Simulation summary

| formula | space group | system | method | remark | result |
|---|---|---|---|---|---|
| gaseous FeI2(CO)2⁺ | - | quartet, rearranged, cation of: dicarbonyldiiodoiron | B2GP-PLYP-D3(BJ)//ωB97X-D3(BJ) | the doublet is spin-contaminated, so the true gap may differ much | relative electronic energy of the doublet state (quartet = 0) 0.44 eV |
| low-density a-InGaZnO4 (ρ = 5.24 g/cm³) | - | Ga atom (neighbours O at 1.80, 1.81, 1.87 and 1.91 Å; nearest metal Zn at 2.81 Å; 4.84 Å from the defect) at an O vacancy holding one H (charge 0; as H on metal; the missing O was bonded to 1 In, 1 Ga and 1 Zn; nearest metals Zn at 2.1 Å, Ga at 2.2 Å, In at 2.3 Å, Zn at 2.8 Å and In at 3.0 Å) | r2SCAN | a learned potential made the glass; this form is never the stable one in HSE06 | s-projected atomic spin population (PAW sphere) 0.003 electrons; p component of the local spin magnetization in the PAW sphere 0.004 electrons; d-projected spin population within the atomic PAW sphere 0.001 electrons |
| Ge(100)-(2×1), with one H on each dimer atom | - | etch step (*Ge)2(*GeH)GeH + CF2(g) → (*Ge)2GeH-CF2-*GeH (CF2 inserting into the Ge-Ge dimer bond), 1.28 nm² cell | transition-state theory on HSE06-D3(BJ)//r2SCAN+rVV10 | r2SCAN+rVV10 missed its lab check on barriers | log10 of the reaction rate per free site in s⁻¹ from the gas phase at 1 Torr and 25 °C -10.0; log10 of the reaction rate per free site in s⁻¹ from the gas phase at 1 Torr and 250 °C -5.1; log10 of the reaction rate per free site in s⁻¹ from the gas phase at 1 Torr and 600 °C -2.4; common logarithm of the rate coefficient in s⁻¹ for crossing the barrier from the adsorbed state at 25 °C -1.8 |
| zinc-blende aluminum phosphide | - | Ti replacing Al (Ti_Al) | DD-RSH-CAM | - | nearest-neighbor Ti-P distance (charge state +1) 2.38 Å; Δr(Ti) from the lattice site, q = +1 0.07 Å; nearest-neighbor Ti-P distance (charge state 0) 2.43 Å; Δr(Ti) from the lattice site, q = 0 0.06 Å; nearest-neighbor Ti-P distance (charge state -1) 2.47 Å; Δr(Ti) from the lattice site, q = -1 0.01 Å |
| amorphous HfO2 with 6.7 × 10¹⁴ F atoms/cm² | - | reaction F* + BuSH → SBu* + HF (BuSH = butanethiol), in-plane cell area 1.19 nm², pressure of the gas 10 Pa | transition-state theory on HSE06-D3(BJ)//r2SCAN+rVV10 | r2SCAN+rVV10 missed its lab check on sticking probabilities; includes a rearrangement of the surface; one patch of a glass that a learned potential made; other bonds change too; the slab has a lower form | log10 of the net turnover frequency in s⁻¹ at 150 °C, neglecting competing reactions -5.4; log10 of the net turnover frequency in s⁻¹ at 250 °C, neglecting competing reactions -2.0; log10 of the net turnover frequency in s⁻¹ at 350 °C, neglecting competing reactions -1.5; log10 of the net turnover frequency in s⁻¹ at 450 °C, neglecting competing reactions -1.3 |
| wurtzite aluminum nitride | - | Ni replacing Al (Ni_Al), net magnetization 2 μB (q = +1), 3 μB (q = 0) | r2SCAN | this method missed its lab check | (0/1+) donor level above the valence band 0.09 eV; (0/1+) donor level below the conduction band 4.81 eV |
| wurtzite-type AlN with scandium substituted on 41.7% of the cation sites | - | zero stress, one Al28Sc20N48 special quasirandom structure (SQS) | PBEsol | - | vL along c at constant D 7.93 km/s |
| the gas-phase dissociative ionization e⁻ + CoF → Co⁺ + F + 2 e⁻ | - | - | ωB97M-V//ωB97X-D3(BJ) | not checked against measurements; a ground state's spin is unsure; spin-contaminated | reaction threshold energy from thermochemistry at 0 K 12.12 eV |
| C vacancy near the SiO2/4H-SiC interface, with SiO2 on both polar faces | - | 4H-SiC(0001) Si-face/SiO2, interface no. 1, 3.8 Å on the semiconductor side | HSE06 | one site in one model; this method missed its lab check | (+2/+1) charge transition level above the VBM of 4H-SiC 1.39 eV; (+1/0) charge transition level above the VBM of 4H-SiC 1.59 eV; (0/-1) charge transition level above the VBM of 4H-SiC 2.58 eV; (-1/-2) charge transition level above the VBM of 4H-SiC 2.63 eV |
| cubic silicon | Fd-3m, cubic | under [211] uniaxial tensile stress | PBEsol | - | σ_true at 1% tensile strain 1.56 GPa; σ_true at 2.5% tensile strain 3.88 GPa; σ_true at 5% tensile strain 7.54 GPa; σ_true at 7.5% tensile strain 11.0 GPa; σ_true at 10% tensile strain 13.9 GPa; σ_true at 12.5% tensile strain 16.5 GPa |
| gas-phase dissociative ionization e⁻ + AsH(iPr) → As(iPr) + H⁺ + 2 e⁻ | - | - | PBE0-D3(BJ)//ωB97X-D3(BJ) | not checked against measurements | reaction threshold energy from thermochemistry at 0 K 16.49 eV |
| Rh_6 on clean TiC(100) | - | most stable horizontal arrangement | r2SCAN+rVV10 | the program warned about an electronic state | minimum Rh-Rh interatomic distance in the cluster 2.56 Å; shortest distance to a surface C atom 1.92 Å; total Bader charge of the cluster -0.97 e; ms of the cluster (Hirshfeld, net) 0.0 μ_B; E_adh, frozen free-cluster reference (positive = bound) 16.31 eV |
| atomic hydrogen adsorbed on rhodium (111) with hydrogen preadsorbed at 7.6 atoms/nm² | - | A = 1.57 nm² | r2SCAN+rVV10//rev-vdW-DF2 | the same calculation in rev-vdW-DF2 missed its lab check on clean surfaces; the slab's lower magnetic state isn't used | formation energy relative to H2(g) -0.62 eV |
| the reaction CH3CHCH2* → CH2CHCH2* + H* on Si-terminated NiSi2(111) | - | - | r2SCAN+rVV10//rev-vdW-DF2 | not checked against measurements | reaction energy at infinite separation of the adsorbed species 0.06 eV |
| the gas-phase dissociative ionization e⁻ + Mo(EtCp)(CO) → Mo(EtCp)⁺ (rearranged) + CO + 2 e⁻ | - | - | r2SCAN-D4//ωB97X-D3(BJ) | not checked against measurements | reaction threshold energy from thermochemistry at 0 K 8.15 eV |
| dissociative electron ionisation of an isolated BaH2 molecule into BaH⁺, atomic hydrogen and 2 outgoing electrons | - | - | B2GP-PLYP-D3(BJ)//ωB97X-D3(BJ) | not checked against measurements | reaction threshold energy from thermochemistry at 0 K 7.03 eV |
| the gas-phase reaction Al(N(CH3)2)2Cp → Al(N(CH3)2)Cp + N(CH3)2 | - | - | a collision-limit estimate on ωB97M(2)//PBE0-D3(BJ) with Lindemann falloff | not checked against measurements | log10 of an upper bound on the rate constant in s⁻¹ at 300 °C, in 100 Pa of N2 -12.5 |
| pristine Ru(0001) | - | surface Ru atom (bonded to 9 Ru, and to Cl of the adsorbate; level with the adsorbate-free surface's top heavy atom) beside intact adsorbed HCl, 0.99 nm⁻² coverage | r2SCAN ΔSCF on r2SCAN+rVV10 geometries | at best metastable, as a reacted form is lower | BE(Ru 3d5/2) relative to the Fermi edge with single-line experimental calibration 279.72 eV; Ru 3d5/2 chemical shift referenced to the substrate's own Ru 3d5/2 line -0.28 eV; initial-state component of the Ru 3d5/2 binding energy shift with respect to the substrate line -0.24 eV; ΔBE_final(Ru 3d5/2) vs. substrate peak -0.04 eV |
| amorphous SiO2 with 4.1 OH per nm² | - | tetrakis(dimethylamido)hafnium adsorbed on a full inhibitor layer of benzotriazole (bound by benzotriazole + OH* → C6H4N3* + H2O; 2.1 per nm²), less one molecule per cell,, 1.45 nm² cell, gas at 10 Pa | transition-state theory on ωB97M-V//r2SCAN+rVV10 | not checked against measurements; one patch of a glass that a learned potential made; the reference layer relaxed to a lower form; the slab has a lower form; with estimated vibrations | log10(θ) at adsorption-desorption equilibrium for the intact molecule, 250 °C, reactions ignored -6.8 |
| O vacancy near the amorphous Al2O3/amorphous InGaZn4O7 interface | - | distance to interface 1 = 6.4 Å, in a-InGaZn4O7, nearest neighbors 1 × Ga, 1 × In, 2 × Zn | HSE06 | one site in one model; a metastable level; the glass itself may hold the carrier; not converged with the cell's size; a lower structure may be missing; this method missed its lab check | Fermi level above the amorphous InGaZn4O7 VBM at which charge states +2 and +1 have equal formation energy 2.41 eV; conduction band minimum of amorphous InGaZn4O7 minus the (+2/+1) charge transition level 0.06 eV; Fermi level above the amorphous Al2O3 VBM at which charge states +2 and +1 have equal formation energy 2.09 eV; conduction band minimum of amorphous Al2O3 minus the (+2/+1) charge transition level 3.35 eV |
| gaseous ScCl2(AsH3) | - | name: (arsine)dichloroscandium | ωB97M-V//ωB97X-D3(BJ) | not checked against measurements | IP_ad 6.39 eV |
| one V atom on free-standing monolayer InSe with one Se vacancy in the upper face | - | where it lands from above | r2SCAN+rVV10 | - | q_Bader(V) 0.86 e; Hirshfeld magnetic moment of V 2.96 μ_B; M_tot 3 μ_B; distance of closest approach between V and Se atoms 2.62 Å; distance of closest approach between V and In atoms 2.72 Å |
| scission of CH2CHC* into CHCHC* and H* on the (011) face of PtSi terminated by Si (axes b < a < c) | - | - | harmonic transition-state theory on rev-vdW-DF2 | this method missed its lab check on barriers | decadic logarithm of the forward rate coefficient in s⁻¹ at 200 °C -1.3; decadic logarithm of the forward rate coefficient in s⁻¹ at 300 °C 1.2; decadic logarithm of the forward rate coefficient in s⁻¹ at 400 °C 2.9; log10 of the site-normalized backward rate constant in s⁻¹ at unit coverages, 300 °C 4.6 |
| hexagonal pentatitanium trisilicide | P6_3/mcm, hexagonal | Al replacing Ti (Al_Ti), energetically preferred site among the inequivalent ones | r2SCAN | - | magnetic moment on the Al atom 0.02 μ_B; V_rel -1.8 Å3; shortest aluminum-titanium distance 2.56 Å; shortest aluminum-silicon distance 2.65 Å |